{"formula": "underdense amorphous InGaZnO4 of density 5.53 g/cm³", "case": "H atom (neighbours Ga at 1.72 Å (which has 4 O), Zn at 1.78 Å (3 O); nearest O at 2.64 and 2.66 Å) at an O vacancy holding one H (charge +1; as H on metal; the missing O was bonded to 1 Ga and 3 Zn; nearest metals Ga at 1.9 Å, Zn at 2.1 Å, Zn at 2.7 Å, Zn at 3.3 Å and Zn at 3.4 Å)", "xc": "HSE06 on r2SCAN geometries", "remark": "such values missed their lab check, which had only other elements; a learned potential made the glass; the sign means little, as η is near 1", "quadrupole coupling C_Q of ²H [MHz]": -0.037, "field-gradient asymmetry η": 0.89}